DFT results

## amorphous mixed oxide of indium, gallium and zinc in the atomic proportions 3:1:1, O atom (bonded to 3 In and 1 Zn; 2.90 Å from the defect) at an O vacancy (charge 0; the missing O was bonded to 2 In and 2 Zn; nearest metals In at 1.8 Å, Zn at 2.0 Å, Zn at 2.1 Å, In at 2.4 Å and Zn at 3.2 Å)
r2SCAN results
remark: not checked against measurements; a learned potential made the glass; with the core hole its sign may differ
initial-state ΔBE(O 1s) vs. the O mean in the defect-free film: 0.26 eV
initial-state O 1s core-level binding energy shift relative to the same atom in the defect-free structure: 0.14 eV

## amorphous mixed oxide of indium, gallium and zinc in the atomic proportions 2:1:1, O atom (bonded to 1 In and 2 Ga; 3.27 Å from the defect) at an O vacancy holding one H (charge +1; as H on metal; the missing O was bonded to 1 In and 2 Ga; nearest metals Ga at 1.8 Å, In at 2.0 Å, Ga at 2.7 Å, Zn at 3.2 Å and In at 3.3 Å)
r2SCAN results
remark: not checked against measurements; a learned potential made the glass; without the cell's charged background, about 0.2 eV higher per unit of positive charge; with the core hole its sign may differ
initial-state ΔBE(O 1s) vs. the O mean in the defect-free film: -0.10 eV
initial-state O 1s core-level binding energy shift relative to the same atom in the defect-free structure: 0.00 eV